Computed values

Compound; Space group; Functional; Result
tetragonal La4SnPb3O4; I4mm, No. 107; MACE-MPA-0 (machine-learned potential); energy of formation -2.24 eV per atom
trigonal Hf3S2Se3Te; P3m1, No. 156; r2SCAN+D3(BJ); lowest optical phonon at the zone centre (negative if imaginary) 17.27 cm⁻¹